## SrMgZn2Ge2 (P-3m1)
r²SCAN results
ratio of absorption cross-section to particle volume for a small sphere suspended in water at wavelengths of 400 to 700 nm: 8.7 μm²/μm³
ratio of absorption cross-section to particle volume for a small sphere suspended in water at wavelengths of 700 to 1350 nm: 2.5 μm²/μm³

## MgRhSn2 (Cmcm, No. 63)
r²SCAN results
ratio of absorption cross-section to particle volume for a small sphere suspended in water at wavelengths of 400 to 700 nm: 14 μm²/μm³
ratio of absorption cross-section to particle volume for a small sphere suspended in water at wavelengths of 700 to 1350 nm: 5.0 μm²/μm³

## La4IrNSe2 (P2/m, No. 10)
r2SCAN+rVV10 results
ratio of absorption cross-section to particle volume for a small sphere suspended in water at wavelengths of 400 to 700 nm: 6.6 μm²/μm³
ratio of absorption cross-section to particle volume for a small sphere suspended in water at wavelengths of 700 to 1350 nm: 9.3 μm²/μm³

## AuAlSn (P4/nmm, No. 129)
r²SCAN results
ratio of absorption cross-section to particle volume for a small sphere suspended in water at wavelengths of 400 to 700 nm: 9.3 μm²/μm³
ratio of absorption cross-section to particle volume for a small sphere suspended in water at wavelengths of 700 to 1350 nm: 2.5 μm²/μm³

## ScMnPt2 (I4/mmm, No. 139)
r²SCAN results
ratio of absorption cross-section to particle volume for a small sphere suspended in water at wavelengths of 400 to 700 nm: 17 μm²/μm³
ratio of absorption cross-section to particle volume for a small sphere suspended in water at wavelengths of 700 to 1350 nm: 5.2 μm²/μm³

## Nd2MgNi2 (P4/mbm, No. 127)
r²SCAN results
ratio of absorption cross-section to particle volume for a small sphere suspended in water at wavelengths of 400 to 700 nm: 16 μm²/μm³
ratio of absorption cross-section to particle volume for a small sphere suspended in water at wavelengths of 700 to 1350 nm: 4.5 μm²/μm³

## Sc4PI5 (C2/m, No. 12)
r2SCAN+rVV10 results
ratio of absorption cross-section to particle volume for a small sphere suspended in water at wavelengths of 400 to 700 nm: 14 μm²/μm³
ratio of absorption cross-section to particle volume for a small sphere suspended in water at wavelengths of 700 to 1350 nm: 9.6 μm²/μm³

## CaZn2Al2 (I4/mmm)
r²SCAN results
ratio of absorption cross-section to particle volume for a small sphere suspended in water at wavelengths of 400 to 700 nm: 13 μm²/μm³
ratio of absorption cross-section to particle volume for a small sphere suspended in water at wavelengths of 700 to 1350 nm: 7.9 μm²/μm³

## LaYPTe (R3m, No. 160)
r2SCAN+rVV10 results
ratio of absorption cross-section to particle volume for a small sphere suspended in water at wavelengths of 400 to 700 nm: 9.2 μm²/μm³
ratio of absorption cross-section to particle volume for a small sphere suspended in water at wavelengths of 700 to 1350 nm: 7.0 μm²/μm³

## Ba2PdP (P21/m, No. 11)
r2SCAN+rVV10 results
ratio of absorption cross-section to particle volume for a small sphere suspended in water at wavelengths of 400 to 700 nm: 15 μm²/μm³
ratio of absorption cross-section to particle volume for a small sphere suspended in water at wavelengths of 700 to 1350 nm: 6.5 μm²/μm³

## Fe2TiSn (P4/mmm)
r²SCAN results
ratio of absorption cross-section to particle volume for a small sphere suspended in water at wavelengths of 400 to 700 nm: 16 μm²/μm³
ratio of absorption cross-section to particle volume for a small sphere suspended in water at wavelengths of 700 to 1350 nm: 5.2 μm²/μm³

## Fe2RhIr (P4/mmm)
r²SCAN results
ratio of absorption cross-section to particle volume for a small sphere suspended in water at wavelengths of 400 to 700 nm: 7.2 μm²/μm³
ratio of absorption cross-section to particle volume for a small sphere suspended in water at wavelengths of 700 to 1350 nm: 2.5 μm²/μm³

## YNi2Zn9 (I41/amd, No. 141)
r²SCAN results
ratio of absorption cross-section to particle volume for a small sphere suspended in water at wavelengths of 400 to 700 nm: 14 μm²/μm³
ratio of absorption cross-section to particle volume for a small sphere suspended in water at wavelengths of 700 to 1350 nm: 4.8 μm²/μm³

## LaPt3As (I4mm, No. 107)
r²SCAN results
ratio of absorption cross-section to particle volume for a small sphere suspended in water at wavelengths of 400 to 700 nm: 15 μm²/μm³
ratio of absorption cross-section to particle volume for a small sphere suspended in water at wavelengths of 700 to 1350 nm: 5.6 μm²/μm³

## Ca2ScHfAs4 (P2/m, No. 10)
r²SCAN results
ratio of absorption cross-section to particle volume for a small sphere suspended in water at wavelengths of 400 to 700 nm: 19 μm²/μm³
ratio of absorption cross-section to particle volume for a small sphere suspended in water at wavelengths of 700 to 1350 nm: 8.0 μm²/μm³

## Y4Pd3 (R-3m)
r²SCAN results
ratio of absorption cross-section to particle volume for a small sphere suspended in water at wavelengths of 400 to 700 nm: 31 μm²/μm³
ratio of absorption cross-section to particle volume for a small sphere suspended in water at wavelengths of 700 to 1350 nm: 7.6 μm²/μm³

## Pd3IrTe8 (C2/m)
r2SCAN+rVV10 results
ratio of absorption cross-section to particle volume for a small sphere suspended in water at wavelengths of 400 to 700 nm: 17 μm²/μm³
ratio of absorption cross-section to particle volume for a small sphere suspended in water at wavelengths of 700 to 1350 nm: 3.9 μm²/μm³

## HfCo4Al (F-43m, No. 216)
r²SCAN results
ratio of absorption cross-section to particle volume for a small sphere suspended in water at wavelengths of 400 to 700 nm: 13 μm²/μm³
ratio of absorption cross-section to particle volume for a small sphere suspended in water at wavelengths of 700 to 1350 nm: 4.5 μm²/μm³

## LaHfTiIr2 (I-4m2, No. 119)
r²SCAN results
ratio of absorption cross-section to particle volume for a small sphere suspended in water at wavelengths of 400 to 700 nm: 14 μm²/μm³
ratio of absorption cross-section to particle volume for a small sphere suspended in water at wavelengths of 700 to 1350 nm: 5.5 μm²/μm³

## La3CuO (Pnma)
r²SCAN results
ratio of absorption cross-section to particle volume for a small sphere suspended in water at wavelengths of 400 to 700 nm: 31 μm²/μm³
ratio of absorption cross-section to particle volume for a small sphere suspended in water at wavelengths of 700 to 1350 nm: 4.5 μm²/μm³

## Hf3Ni12Sn (P4/mmm, No. 123)
r²SCAN results
ratio of absorption cross-section to particle volume for a small sphere suspended in water at wavelengths of 400 to 700 nm: 11 μm²/μm³
ratio of absorption cross-section to particle volume for a small sphere suspended in water at wavelengths of 700 to 1350 nm: 2.3 μm²/μm³

## SrCa2YAu4 (R-3m, No. 166)
r²SCAN results
ratio of absorption cross-section to particle volume for a small sphere suspended in water at wavelengths of 400 to 700 nm: 35 μm²/μm³
ratio of absorption cross-section to particle volume for a small sphere suspended in water at wavelengths of 700 to 1350 nm: 5.4 μm²/μm³

## Y2Co2Ga (Immm, No. 71)
r²SCAN results
ratio of absorption cross-section to particle volume for a small sphere suspended in water at wavelengths of 400 to 700 nm: 17 μm²/μm³
ratio of absorption cross-section to particle volume for a small sphere suspended in water at wavelengths of 700 to 1350 nm: 4.9 μm²/μm³

## Mg6ZnGa (I4/mmm)
r²SCAN results
ratio of absorption cross-section to particle volume for a small sphere suspended in water at wavelengths of 400 to 700 nm: 5.4 μm²/μm³
ratio of absorption cross-section to particle volume for a small sphere suspended in water at wavelengths of 700 to 1350 nm: 1.4 μm²/μm³